Simulation summary

ordered TiSi0.5Ge0.5(010) surface (space group C2/m, no. 12), d_slab = 5.5 Å | PBE | mean distance to the nearest neighbour 2.636 Å | distance between the film's outermost nuclei 3.942 Å | shortest distance between two atoms 2.559 Å
Sn3SeS2O3, sheet | PBEsol | mean distance to the nearest neighbour 2.258 Å | height between the outermost atoms 3.282 Å | lattice constant a 5.912 Å | lattice constant b 5.924 Å | mean distance from Se to its 3 nearest neighbours 2.646 Å | mean distance from O to its 3 nearest neighbours 2.128 Å
ordered Hf0.5Zr0.5N(001) surface (space group I4_1/amd, no. 141), d_slab = 4.6 Å | PBE | mean distance to the nearest neighbour 2.219 Å | distance between the film's outermost nuclei 2.381 Å | shortest distance between two atoms 2.180 Å
InGaAlP3(11-20) surface (space group P3m1, no. 156), d_slab = 7.9 Å | PBEsol | mean distance to the nearest neighbour 2.365 Å | distance between the film's outermost nuclei 6.775 Å | shortest distance between two atoms 2.325 Å
BN (space group P-6m2, no. 187), nanosheet, 4-layer stack | rev-vdW-DF2 | mean distance to the nearest neighbour 1.450 Å | height between the outermost atoms 9.845 Å | mean spacing of the layers 3.281 Å
IrCoGeSi(001) surface (space group P2_1, no. 4), d_slab = 4.8 Å | PBE | mean distance to the nearest neighbour 2.397 Å | distance between the film's outermost nuclei 3.170 Å | shortest distance between two atoms 2.372 Å
delta-AuSn(10-10) surface, d_slab = 11.3 Å | PBEsol | mean distance to the nearest neighbour 2.786 Å | distance between the film's outermost nuclei 9.588 Å | shortest distance between two atoms 2.753 Å
α-CdSO4(100) surface, d_slab = 13.2 Å | PBE | mean distance to the nearest neighbour 1.622 Å | distance between the film's outermost nuclei 12.21 Å | shortest distance between two atoms 1.486 Å
Ni2Cu3 (space group Immm), (001) surface, 18.6 Å film | PBEsol | mean distance to the nearest neighbour 2.462 Å | distance between the film's outermost nuclei 17.30 Å | shortest distance between two atoms 2.433 Å
TiGeCSi(11-20) surface (space group P3m1, no. 156), d_slab = 5.4 Å | PBEsol | mean distance to the nearest neighbour 2.010 Å | distance between the film's outermost nuclei 4.636 Å | shortest distance between two atoms 1.810 Å
Cs2PdPt2Se4 (space group Fmmm), (110) surface, 8.6 Å film | r2SCAN | mean distance to the nearest neighbour 2.698 Å | distance between the film's outermost nuclei 7.241 Å | shortest distance between two atoms 2.347 Å
ordered Ga0.8Al0.2As(100) surface (space group Imm2, no. 44), d_slab = 8.1 Å | r2SCAN | mean distance to the nearest neighbour 2.433 Å | distance between the film's outermost nuclei 6.518 Å | shortest distance between two atoms 2.419 Å
Ga2AlAsSb2(11-20) surface (space group P3m1, no. 156), d_slab = 4.2 Å | r2SCAN | mean distance to the nearest neighbour 2.507 Å | distance between the film's outermost nuclei 2.888 Å | shortest distance between two atoms 2.394 Å
MoRu (space group P-6m2), (11-20) surface, 9.6 Å film | PBEsol | mean distance to the nearest neighbour 2.583 Å | distance between the film's outermost nuclei 7.973 Å | shortest distance between two atoms 2.531 Å
B20 CoSi(001) surface (space group P2_13, no. 198), d_slab = 8.8 Å | r2SCAN | mean distance to the nearest neighbour 2.290 Å | distance between the film's outermost nuclei 7.281 Å | shortest distance between two atoms 2.269 Å
MgCdSe2 (space group P63mc), (10-10) surface, 3.7 Å film | PBE | mean distance to the nearest neighbour 2.538 Å | distance between the film's outermost nuclei 2.748 Å | shortest distance between two atoms 2.519 Å
SrGa2In2(010) surface (space group Imm2, no. 44), d_slab = 4.9 Å | PBE | mean distance to the nearest neighbour 2.867 Å | distance between the film's outermost nuclei 2.997 Å | shortest distance between two atoms 2.643 Å
Ni3In2Bi2(001) surface (space group C2/m, no. 12), d_slab = 5.1 Å | PBEsol | mean distance to the nearest neighbour 2.599 Å | distance between the film's outermost nuclei 3.567 Å | shortest distance between two atoms 2.574 Å
MnFe5 (space group P2/m), (100) surface, 9.6 Å film | PBEsol (remark: doubtful) | mean distance to the nearest neighbour 2.301 Å | distance between the film's outermost nuclei 8.542 Å | shortest distance between two atoms 2.131 Å
Mg5ZnO6(100) surface (space group C2/m, no. 12), d_slab = 6.3 Å | r2SCAN | mean distance to the nearest neighbour 2.090 Å | distance between the film's outermost nuclei 4.312 Å | shortest distance between two atoms 2.075 Å
ordered Mg0.5Zn0.5F2(010) surface (space group Cmmm, no. 65), d_slab = 13.5 Å | PBE | mean distance to the nearest neighbour 1.995 Å | distance between the film's outermost nuclei 12.89 Å | shortest distance between two atoms 1.944 Å
baddeleyite-type NbNO(001) surface (space group P2_1/c, no. 14), d_slab = 5.1 Å | PBE | mean distance to the nearest neighbour 1.891 Å | distance between the film's outermost nuclei 4.500 Å | shortest distance between two atoms 1.863 Å
C49 HfSi2 (space group Cmcm), (001) surface, 7.3 Å film | PBEsol | mean distance to the nearest neighbour 2.512 Å | distance between the film's outermost nuclei 5.701 Å | shortest distance between two atoms 2.388 Å
MoSeTe (space group Pm, no. 6), nanosheet, 1L | PBE+D3(BJ) | mean distance to the nearest neighbour 2.606 Å | height between the outermost atoms 3.945 Å | lattice constant a 3.323 Å | lattice constant b 6.083 Å